DFT results

## Li4CuCl5 [#160], substitutional mercury impurity at the lithium site (Hg_Li) (site 3 of 4), 1 in 16
PBEsol results
remark: doubtful: the moment doesn't fit the electron count, so bands are partly filled on this k-mesh
net spin magnetization integrated over the cell: 0.556 μB
maximum local spin moment: 0.109 μB

## K2NiF4-type Ca2SiO4 [#139], substitutional iridium impurity at the calcium site (Ir_Ca), 1 in 10
rMS-RPBEl results
net spin magnetization integrated over the cell: 1 μB
maximum local spin moment: 0.805 μB

## monoclinic Ga2S3, substitutional tantalum impurity at the gallium site (Ta_Ga) (site 2 of 2), 1 in 12
r2SCAN+D3(BJ)-ATM results
net spin magnetization integrated over the cell: 2 μB
maximum local spin moment: 0.908 μB

## La4Ni3O8 [#69], substitutional chlorine impurity at the oxygen site (Cl_O) (site 1 of 3), 1 in 16
r²SCAN results
remark: doubtful: the cells may be in different spin or electronic states, so their differences needn't come from the stated change
net spin magnetization integrated over the cell: 4.973 μB